Computed values

reaction RhI(CO)3⁺(g) → Rh(CO)3⁺(g) + I(g) by ωB97M-V//ωB97X-D3(BJ) (remark: not checked against measurements) -> fragmentation energy at 0 K 1.36 eV
removal of one neutral bromine atom from gaseous AsCl2Br⁻ to leave AsCl2⁻ by ωB97M-V//ωB97X-D3(BJ) (remark: not checked against measurements; a ground state's spin is unsure) -> fragmentation energy at 0 K 2.60 eV
gas-phase dissociation TaF5(NMe3)⁻ → TaF4(NMe3) + F⁻ by ωB97M-V//ωB97X-D3(BJ) (remark: not checked against measurements) -> fragmentation energy at 0 K 3.41 eV
the gas-phase dissociation InH⁺ → In⁺ + H by ωB97M-V//ωB97X-D3(BJ) (remark: not checked against measurements) -> fragmentation energy at 0 K 0.22 eV
gas-phase dissociation InCl2(dmp)⁺ → InCl(dmp)⁺ + Cl, dmp: 3-dimethylaminopropyl by ωB97M-V//ωB97X-D3(BJ) (remark: not checked against measurements) -> fragmentation energy at 0 K 1.72 eV
gas-phase dissociation GeMe3(NCO)⁺ → GeMe2(NCO)⁺ + CH3 by ωB97M-V//ωB97X-D3(BJ) (remark: not checked against measurements) -> fragmentation energy at 0 K 0.72 eV
gas-phase reaction SiFBrI⁻ → SiFI + Br⁻ by ωB97M-V//ωB97X-D3(BJ) (remark: not checked against measurements) -> fragmentation energy at 0 K 1.89 eV
gas-phase dissociation Ni(NMe2)2⁻ → Ni(NMe2)⁻ + NMe2 by ωB97M-V//ωB97X-D3(BJ) (remark: not checked against measurements; a ground state's spin is unsure) -> fragmentation energy at 0 K 3.40 eV